Calculated properties

1. cubic In2O3, substitutional Rh on the In site, charge +1, spin 1/2, on the In site with 6 O at a mean 2.18 Å, about Ci symmetry, nucleus: In with 6 O at 2.13 to 2.27 Å, 3.34 Å from the atom with the most spin, mean of 2 alike: HSE06 (remark: the isotropic part lacks core polarization) ¹¹⁵In isotropic hyperfine constant -13.9 MHz, axial component of the ¹¹⁵In hyperfine tensor, (A∥ − a_iso)/2 0.43 MHz